Calculated properties

r²SCAN gives NbAl8 [C2/m] (pair arrangement: intermediate) a mean density of states in a window of roughly ±0.4 eV centred on EF of 0.396 states/eV per atom.

HSE gives the Zr_Y defect in YCuSe2 [P21/c] (1 out of 8) a calculated largest eigenvalue gap in the neighborhood of the Fermi level of 0.925 eV, a calculated energy gap between occupied and unoccupied states of 0.773 eV, a total spin moment per cell of 1 μ_B and a highest spin magnetic moment among all atomic sites of 0.648 μ_B.

HSE12 gives a 2D form of InGaSe3 [P21/m] (1-layer slab) a calculated Eg of 2.21 eV.

HSE predicts that the (11-20) surface of CaLaNi4Ge2 [P-6m2] (6.1 Å thick film) has a work function φ of 3.42 eV.